Calculated properties

Compound; Space group; Case; Functional; Remark; Result
NaSr2Pb2B3N6; Fmmm; -; r²SCAN; doubtful: the cell and its end members may not have kept one structure; excess enthalpy over a mechanical mixture of Im-3m NaSr4B3N6 and Im-3m NaPb4B3N6 -10.24 meV per atom
Nb2Ru6B; No. 225; (111) surface, 9.1 Å film; BEEF-vdW; -; workfunction 5.12 eV